Computed values

GaAl2N3 [R3], neutral N vacancy (site 1 of 4), 48-atom cell by DFT (PBE) -> total magnetization of the cell 0.999 μ_B, maximum site-projected spin moment 0.033 μ_B
(100) SnSi2CGe2 surface [Imm2], 5.8 Å thick film by WC -> electron work function 4.7 eV
HfZrS3Te, neutral S on the Te site in a sheet, 36 atoms per supercell by DFT (PBEsol) (remark: doubtful) -> electron work function 5.1 eV
W2MoN3 [P-6m2], neutral W vacancy, under +2% of biaxial strain in the (0001) plane, 24-atom cell by DFT (PBEsol) -> average outward breathing displacement of the defect's nearest neighbours 0.058 Å, maximum change in position of a host atom 0.115 Å
In2GaAlSbAs3 [Cm] by DFT (PBEsol) -> ρ_calc 5.189 g/cm³, average nearest-neighbour interatomic distance 2.546 Å, lattice constant a 14.10 Å, lattice parameter b 4.230 Å, unit-cell parameter c 7.332 Å, conventional unit cell angle β 100.0 deg
Mg2SSe [R3m], substitutional Sb impurity at the Mg site (next to 3 S and 1 Se), 1 of 14 replaced by PBEsol+D3(BJ) (remark: doubtful: it includes the strain energy of another functional's geometry) -> energy of substitution 3.9 eV
palladium, film, in (001) orientation,, ≈10 Å thick, Pd → Pt substitution at the outermost Pd sites by DFT (PBEsol) -> computed E_gap 0.0 eV
Ti2CoNi3Si6 [Amm2], neutral Ni vacancy defect (site 1 of 2), 24 atoms per supercell by DFT (PBEsol) (remark: doubtful: the average over energy may be far from the value at the Fermi level itself, and can even change the other way) -> density of states N(E) averaged over approximately EF ± 0.4 eV 0.396 states/eV per atom
YCI, neutral C vacancy defect in a sheet, 24 atoms per supercell by DFT (PBEsol) -> density of states N(E) averaged over approximately EF ± 0.4 eV 0.239 states/eV per atom
tantalum ditelluride [P6_3/mmc], freestanding sheet, number of layers: 4 by DFT-LDA -> density of states N(E) averaged over approximately EF ± 0.2 eV 0.666 states/eV per atom
Ge2SSe [Pmn21] by r2SCAN meta-GGA (remark: doubtful: it includes the strain energy of another functional's geometry) -> heat of formation -0.2 eV/atom
SiGeAs2O [P2_1] by DFT (PBEsol) -> computed E_gap 0.6 eV